Calculated properties

DFT (PBEsol) run on (101) surface of α-cristobalite SiO₂ with 4.9 Q³ silanols/nm², band of the rock of CH2 bonded to two C (mixed with the skeletal bend at Ir bonded to four C and two O; Ir-C stretch of CH bonded to two C and Ir; the 5th highest in wavenumber of 5 such; one mode per cell) at the reacting site after the step O-H* + Ir(EtCp)(cod) → O-Ir(cod)* + EtCpH (cod = 1,5-cyclooctadiene), 1.6 nm² cell (remark: such values missed their lab check in r2SCAN+rVV10; another conformer than in r2SCAN+rVV10; the product may have lower forms; less sure, as it couples to atoms that were held) finished: band position (harmonic approximation) = 407 cm^-1
rev-vdW-DF2 run on fully passivated Si(100)-2×1 with one NH₂ on each dimer atom along one side of the row and one H on each along the other, band of the bend of NH bonded to Hf and Si (mixed with the N-C stretch of CH3 bonded to N; 2 modes per cell) at the reacting site after the step N-H* + Hf(NEtMe)4 → N-Hf(NEtMe)3* + HNEtMe, 1.2 nm² cell (remark: the product may have lower forms) finished: intensity-weighted mean harmonic frequency = 971 cm^-1
rev-vdW-DF2 run on β-Si3N4(0001) with 6.0 NH2 and 6.0 NH per nm², band of the skeletal bend at Mo bonded to four N (mixed with the skeletal bend at N bonded to two C and Mo; 2 modes per cell) at the reacting site after the step N-H* + Mo(NtBu)2(NMe2)2 → N-Mo(NtBu)2(NMe2)* + HNMe2, 1.5 nm² cell (remark: such values missed their lab check in r2SCAN+rVV10; the product may have lower forms; less sure, as it couples to atoms that were held) finished: intensity-weighted mean harmonic frequency = 326 cm^-1
rev-vdW-DF2 run on amorphous InGaZnO4 with 6.9 OH per nm², band of the bend of OH bonded to Ga and In (the 2nd highest in wavenumber of 4 such; one mode per cell) at the reacting site after the step O-H* + O-WF5* → (O)2WF4* + HF (earlier: WF6 binds at O-H and loses F as HF), 1.2 nm² cell (remark: such values missed their lab check in r2SCAN+rVV10; one small patch, and a learned potential made the glass; the product may have lower forms) finished: band position (harmonic approximation) = 1031 cm^-1
rev-vdW-DF2 run on hydroxylated (001) surface of monoclinic HfO₂ with 7.6 bridging OH groups per nm², band of the Hf-Cl stretch of Cl bonded to Hf (the lower in wavenumber of 2 such; one mode per cell) at the reacting site before the step O-H* + O-HfCl3* → (O)2HfCl2* + HCl (earlier: HfCl4 binds at O-H and loses Cl as HCl; one surface proton had also moved), 1.1 nm² cell (remark: such values missed their lab check in r2SCAN+rVV10; less sure, as it couples to atoms that were held) finished: band position (harmonic approximation) = 305 cm^-1